Computed values

compound & symmetry & system & theory & remark & N(E) within ~0.4 eV of E_F [states/eV per atom] \\
\hline
orthorhombic PdPtSi & Pnma, #62 & Au_Pd, 1 out of 8 & DFT-PBEsol & - & 0.174 \\
Yb4Bi3 & I-43d & neutral C interstitial, 28-atom cell & HISS & - & 0.482 \\
hexagonal TiHf5N6 & P-6m2, #187 & neutral Ti_Hf (site 1 of 3), 48-atom host supercell & DFT-HSE06 & - & 0.205 \\
AlB2-type ZrB2 & P6/mmm & - & WC & - & 0.104 \\
hexagonal BiInMg14 & P-6m2, #187 & Ca_Mg (next to 1 Bi, 1 In and 10 Mg), 1 out of 42 & AM05 & - & 0.437 \\
SrPdAuGa2 & Cmme & Cu substituting for Pd, 1 in 6 & DFT-r2SCAN & - & 0.443 \\
cubic Sb5Se8 & F-43m, #216 & Te_Se (3-fold site), 1 out of 32 & DFT-r2SCAN & doubtful: the cells may differ in a second way, such as a distortion that only some of them made, so their differences needn't come from the stated change & 0.205 \\
orthorhombic In3GeO6 & Cmc2_1, #36 & - & DFT-PBEsol & - & 0.111 \\